First-principles data

transition-state theory on r2SCAN-D4//PBE0-D3(BJ) predicts that the gas-phase reaction ZnMe(NiPr2) → ZnHMe + iPrN=CMe2 (remark: not checked against measurements) has a log10 of the high-pressure rate constant in s⁻¹ (200 °C) of -3.8, a log10 of the high-pressure rate constant in s⁻¹ (300 °C) of -0.8 and a log10 of the high-pressure rate constant in s⁻¹ (400 °C) of 1.3.

transition-state theory on ωB97M-V//PBE0-D3(BJ) predicts that the gas-phase reaction ZrCl3(OEt) → ZrHCl3 + MeCHO (remark: not checked against measurements; the saddle lies below the separated products) has a log10 of the high-pressure rate constant in s⁻¹ (200 °C) of -11.0, a log10 of the high-pressure rate constant in s⁻¹ (300 °C) of -6.0 and a log10 of the high-pressure rate constant in s⁻¹ (400 °C) of -3.0.

transition-state theory on CCSD(T)//PBE0-D3(BJ) predicts that the gas-phase reaction SEt2 → SHEt + C2H4 (remark: not checked against measurements) has a log10 of the high-pressure rate constant in s⁻¹ (200 °C) of -16.6, a log10 of the high-pressure rate constant in s⁻¹ (300 °C) of -11.3 and a log10 of the high-pressure rate constant in s⁻¹ (400 °C) of -7.5.

transition-state theory on PBE0-D3(BJ)//ωB97M-V gives the gas-phase reaction CoHI → Co + HI (remark: not checked against measurements; the saddle lies below the separated products; spin-orbit coupling is treated only roughly) a log10 of the high-pressure rate constant in s⁻¹ (200 °C) of -8.7, a log10 of the high-pressure rate constant in s⁻¹ (300 °C) of -4.6 and a log10 of the high-pressure rate constant in s⁻¹ (400 °C) of -1.8.